{"formula": "silicon monophosphide (SiP)", "sg": "R3m", "case": "carriers: holes, per-atom: 0.1", "xc": "DFT-r2SCAN", "r2SCAN superconducting transition temperature at a doping of 0.1 holes per atom [K]": 0.0, "superconducting critical temperature Tc at a hole doping of 0.1 per atom (anisotropic theory, r2SCAN) [K]": 0.0, "r2SCAN λep at a hole doping of 0.1 h⁺/atom": 0.28, "logarithmic average phonon frequency ω_log at 0.1 holes per atom in r2SCAN [meV]": 18.7}
{"formula": "La3SbO3", "sg": "Fmmm", "xc": "DFT-r2SCAN", "shear modulus G [GPa]": 28, "Young's modulus E [GPa]": 73}
{"formula": "TiMgLi2O4", "sg": "Pc", "xc": "DFT-r2SCAN", "remark": "without LO-TO splitting", "ω_max(Γ) [1/cm]": 767}
{"formula": "GaTeBr", "sg": "Pmn21", "experiment": "GaTeBr (phase not stated): density 4.83 g/cm³", "xc": "HSE06+D3", "calculated direct gap Eg^dir [eV]": 3.10, "ρ [g/cc]": 4.99, "energy relative to competing phases [meV atom⁻¹]": 10}
{"formula": "ZnSiS3", "sg": "C2221", "xc": "r2SCAN+rVV10", "ρ [g/cc]": 3.06, "energy relative to competing phases [meV atom⁻¹]": 10, "E_coh [eV/atom]": 3.96}
{"formula": "SrAg2Si2", "sg": "I4/mmm", "case": "spin-orbit: if heavy", "xc": "DFT-r2SCAN", "r2SCAN resistivity of a square wire of width 8 nm at room temperature, including any spin-orbit correction [μΩ·cm]": 21.8}
{"formula": "Pd2HfS6", "sg": "R-3m", "xc": "DFT-HSE06", "calculated direct gap Eg^dir [eV]": 1.22}
{"formula": "GdCo2", "sg": "Fd-3m", "case": "(211) surface", "xc": "DFT-r2SCAN", "γ_surf [J/m²]": 1.52}